| Formula | Space group | Case | Method | Result |
|---|---|---|---|---|
| Ga₂MgSr | R3m, rhombohedral | - | optB88-vdW | electronic DOS in a window of about ±0.2 eV centered on the Fermi energy 0.507 states/eV per atom; ⟨vF⟩ 4.708 10⁵ m/s |
| AgPt2Zn | I-4m2 | on the lattice of RhPt2Zn | DFT-PBEsol | electronic DOS in a window of about ±0.2 eV centered on the Fermi energy 0.552 states/eV per atom; ⟨vF⟩ 4.668 10⁵ m/s; intraband plasma frequency ωp (isotropic average) 5.433 eV; ab-plane unscreened plasma frequency 5.114 eV; Drude ħω_p (c-axis component) 6.023 eV; directionally averaged resistivity–mean free path product 10.33 10⁻¹⁶ Ω m² |